Q: What does PBEsol ΔSCF on r2SCAN+rVV10 geometries give for a surface Ta atom (bonded to 4 N, and to N of the adsorbate; 0.6 Å below the adsorbate-free surface's top heavy atom) beside reacted trisilylamine (split into SiH2 (on N and Ta), 3 × H (on Ta) and H4NSi2 (on N and Ta)) on clean c-TaN(100) with a distorted structure (at a coverage of 0.65/nm²) (remark: its lab check passed, but had no case like this; the thin slab distorts; the surface is metastable, as it has a lower form; the slab is probably too thin, so it may be 0.4 eV off; its calibration, in a metal, may not carry over; other products may be lower)?
A: The core-level Ta 4f7/2 binding energy (from the Fermi level, calibrated to one measured line) is 23.44 eV.